r2SCAN shifted to the HSE06 gap predicts that K$_3$Zr(SO$_4$)F$_5$·H$_2$O (space group P2$_1$/c) has a refractive index at 16° from [001] at a wavelength of 589 nm of 1.49, a real part of the refractive index at 589 nm with the electric field 53° off the a axis of 1.50 and a real part of the refractive index for E ∥ b at 589 nm of 1.52. r2SCAN+U shifted to the HSE06 gap gives Al$_2$CeLaO$_6$ (space group R32) an ordinary refractive index at 589 nm of 2.02 and a n$_c$(589 nm) of 2.01. r2SCAN+U shifted to the HSE06 gap gives Bi$_2$O$_5$V (space group Ama2) a refractive index along the a axis at 589 nm of 2.55, a real part of the refractive index for E ∥ b at 589 nm of 2.43 and a n$_c$(589 nm) of 2.57. r2SCAN shifted to the HSE06 gap gives Na$_2$O$_6$TeZn$_2$ (space group C2/m) a n(589 nm, E ⊥ ab) of 1.74, a refractive index along the a axis at 589 nm of 1.82 and a real part of the refractive index for E ∥ b at 589 nm of 1.83. r2SCAN+rVV10 shifted to the HSE06 gap gives GaSb (gallium antimonide) (space group R$\bar{3}$m) an ordinary refractive index at 589 nm of 4.88 and a n$_c$(589 nm) of 4.45. As measured, GaSb (F-43m) has a refractive index of 3.843 (at 10000 nm, 300 K, reflectance and transmission) and a refractive index of 3.8 (at 10600 nm, 298 K). r2SCAN+U shifted to the HSE06 gap predicts that Al$_2$B$_2$O$_7$V (space group R32) has an ordinary refractive index at 589 nm of 1.64 and a n$_c$(589 nm) of 1.57. r2SCAN+rVV10 shifted to the HSE06 gap gives Na3LaU2Se6 (space group C2/m) a real part of the refractive index at 589 nm with the electric field 31° off the a axis of 1.84, a refractive index at 589 nm for light polarized at 31° to b of 1.85 and a n(589 nm, E ⊥ ab) of 2.36. r2SCAN+rVV10 shifted to the HSE06 gap predicts that Ag$_2$HgS$_3$SeSn (space group Cm) has a real part of the refractive index for E ∥ b at 589 nm of 2.81, a refractive index along the a axis at 589 nm of 2.88 and a n(589 nm, E ⊥ ab) of 3.02.